We ran r²SCAN on AlBaF₆ (space group R3̄m) and found that its formation energy per atom is -3.48 eV per atom.